DFT results

Within transition-state theory on RPBE//r2SCAN+rVV10, the etch step (*Si)2(*SiH)Si(OH) + HF(g) → (*Si)2(*SiH)SiF + H2O(g) (HF replacing OH) on Si(100)-(2×1):H,OH in which every dimer carries one OH and one H and every OH sits on the same side of the row (1.18 nm² slab cell) (remark: r2SCAN+rVV10 missed its lab check on barriers) is found to have a log10 of the rate in s⁻¹ at which a free site reacts over the barrier with the gas at 1 Torr, 25 °C of -8.2, a log10 of the rate in s⁻¹ at which a free site reacts over the barrier with the gas at 1 Torr, 250 °C of -3.9, a log10 of the rate in s⁻¹ at which a free site reacts over the barrier with the gas at 1 Torr, 600 °C of -1.5, a log10 of the unimolecular rate constant in s⁻¹ at 25 °C, adsorbed state to transition state of -4.7, a log10 of the unimolecular rate constant in s⁻¹ at 250 °C, adsorbed state to transition state of 2.5 and a log10 of the unimolecular rate constant in s⁻¹ at 600 °C, adsorbed state to transition state of 6.2.

w-GaN:Sc with Sc at 8.33% of cation sites ((0001) film, +1% biaxial strain, Ga<sub>44</sub>Sc<sub>4</sub>N<sub>48</sub> SQS cell, homogeneous polarization switching via the h-BN-like structure) was studied in HSE06 on r2SCAN+rVV10 geometries (remark: not checked against measurements), where its barrier height for polarization switching equals 466.8 meV per formula unit.

Within LC-ωPBE-D3(BJ)/SMD//B3LYP-D4, Si–N bond cleavage in the silicon oxynitride cluster model Si(OSiH<sub>3</sub>)<sub>3</sub>-NHSiH<sub>3</sub> by HF<sub>2</sub>⁻ in aqueous solution (3 extra explicit H2O, [etchant] = 1 M, associative pathway) (remark: this method missed its lab check; ωB97M-V's Si-N barriers are far below those from measured etch rates) is found to have an effective activation Gibbs energy at 25 °C (maximum rise above the lowest preceding minimum, reactants included) of 54.0 kJ/mol and a log₁₀(k<sub>TST</sub>/s⁻¹) per bond (25 °C, [etchant] = 1 M) of 3.3.

an O vacancy occupied by a single H atom in amorphous In-Ga-Zn-O (In:Ga:Zn = 5:1:3) (E<sub>F</sub> = CBM, chemical-potential references ½O<sub>2</sub>, ½H<sub>2</sub>) was studied in HISS (remark: a learned potential made the glass; not checked against measurements; some of its traps are shallow in r2SCAN, and may ionise in a larger cell), where its root-mean-square deviation of the formation energy from its site average, charge -1 equals 0.43 eV.

polar orthorhombic (Pca21) Hf0.5Zr0.5O2 with Sr on 9.38% of the cation sites and compensating vacancies on 4.69% of the O sites (stress-free, one quasi-random Zr15Hf14Sr3O61 cell) was studied in r2SCAN+rVV10, where its mean q<sub>B</sub>(Sr) equals 1.60 e, its mean q<sub>B</sub>(Hf) equals 2.71 e, its mean q<sub>B</sub>(Zr) equals 2.67 e and its mean q<sub>B</sub>(O) equals -1.36 e.

An O atom (bonded to 2 In and 1 Zn; 2.92 Å from the defect) at interstitial H (charge -1; as a hydroxyl; nearest metals Zn at 2.6 Å, In at 2.7 Å, In at 2.8 Å, In at 3.0 Å and Ga at 3.2 Å) in amorphous indium gallium zinc oxide with an atomic ratio of In:Ga:Zn = 2:2:1 was studied in r2SCAN (remark: not checked against measurements; a learned potential made the glass; metals trap two of the electrons, and in HSE06 such forms are almost never as stable as charge +1; includes a lasting rearrangement of the glass; without the cell's charged background, about 0.2 eV higher per unit of positive charge; with the core hole its sign may differ), where its initial-state O 1s core-level shift (CLS) from the mean O binding energy in the defect-free film equals -0.42 eV and its defect-induced initial-state shift in the O 1s binding energy of the same atom equals -0.17 eV.

a single Cu-for-Si substitution 0.6 Å beneath the terminating Ni layer of δ-Ni<sub>2</sub>Si(100) (axis convention b < a < c) was studied in rev-vdW-DF2, where its signed vertical distance of Cu above the clean slab's top atoms equals -1.01 Å, its off-site relaxation distance of copper equals 0.41 Å, its shortest Cu–Ni distance equals 2.33 Å, its atoms-in-molecules (AIM) charge of copper equals -0.01 e and its maximum relaxation distance of any host atom equals 0.11 Å.

Within rev-vdW-DF2, decomposition of adsorbed CH<sub>3</sub>C(CH)NC to adsorbed CH<sub>3</sub>CCH and adsorbed CN on Co/Si-terminated CoSi(100) is found to have a r(N···C) of the scissile bond in the transition structure of 2.06 Å, a magnitude of the imaginary frequency at the transition state in the rigid-slab approximation of 292 cm^-1, a net charge on the adsorbate at the saddle point (Bader partitioning) of -1.92 e and a change in forward activation energy on including zero-point energy of -0.09 eV.